Calculated properties

At the rev-vdW-DF2 level, the band of the N-H stretch of weakly hydrogen-bonded NH2 bonded to Si (one mode per cell) at the reacting site before the step N-HfCl2(NH2)* + NH3 → N-HfCl(NH2)2* + HCl (earlier: HfCl4 binds at N-H and loses Cl as HCl, then NH3 replaces the grafted group's Cl with NH2, releasing HCl) on β-Si3N4(0001) with 6.0 NH2 and 6.0 NH per nm² (1.5 nm² cell) (remark: such values missed their lab check in r2SCAN+rVV10) shows a ν̃_harm of 3240 cm^-1.
According to HSE06 hybrid DFT, a near-interface Si dangling bond with three O back-bonds at SiO2/Si-strained Si0.75Ge0.25(110) (4.3 Å into the amorphous SiO2 from interface 2, total charge 0, reaction: Si-H + HF → Si-F + H2) (remark: one path at one site in one model; the products have a lower arrangement; not checked against measurements) has an energy of the final configuration relative to an isolated uncharged passivated centre and one HF molecule in vacuum of -0.92 eV.
According to harmonic transition-state theory on rev-vdW-DF2, the reaction Ni(CH3C(O)CHC(CH2)O)(acac)* → Ni(acac)* + CH3C(O)CHC(CH2)O* on Ni/Si-terminated NiSi(010) (axes b < a < c) (acac: acetylacetonate) (remark: this method missed its lab check on barriers; the surface itself rearranges; a lower path, on which other bonds change too, may exist) has a base-10 logarithm of the forward reaction rate constant in s⁻¹ at 200 °C of 8.9, a base-10 logarithm of the forward reaction rate constant in s⁻¹ at 300 °C of 9.5, a base-10 logarithm of the forward reaction rate constant in s⁻¹ at 400 °C of 10.0 and a log₁₀(k_−1/s⁻¹), reverse step, per site with θ = 1 for each reacting adsorbate, T = 300 °C of 5.3.
At the rev-vdW-DF2 level, an ordered monolayer of the alcohol C4H10O (R-OH → RO* + H*, R = butyl, H* on a surface anion) on clean GaN(10-10) (4.06 molecules per nm², 2 per cell) (remark: this kind of calculation missed its lab check; such changes were mostly too negative) shows a vacuum level shift ΔE_vac on coating, excluding band bending of -0.37 eV.
At the B2GP-PLYP-D3(BJ)//ωB97X-D3(BJ) level, the gas-phase dissociative electron attachment e⁻ + Co(CO)2(NO)(py) → Co(CO)(NO)(py)⁻ + CO (py: pyridine) (remark: not checked against measurements; the double hybrid and the other functionals disagree) shows a 0 K thermochemical limit for the reaction of 1.31 eV.
According to optB86b-vdW on r2SCAN geometries, Li in an interstitial position in IrO2 (space group P42/mnm) (remark: not checked against measurements) has a solution energy of Li relative to bulk Li of -1.29 eV.
At the binary-encounter-Bethe (BEB) theory on Hartree-Fock orbitals with an ωB97M-V threshold level, gaseous SnCl(NH2)2 (name: diamidochlorotin) (remark: this method missed its lab check) shows a peak value of the total electron ionisation cross-section Q_ion of 11.9 Å².
According to HISS, H_i defect in amorphous In-W oxide, cation ratio In:W = 14:1 (Fermi level at the conduction band minimum, against ½H2) (remark: a learned potential made the glass; not checked against measurements; single trapped electrons weren't searched, and may be lower in hybrids; some of its traps are shallow in r2SCAN, and may ionise in a larger cell) has a standard deviation of the formation energy over sites, charge state -1 of 0.38 eV.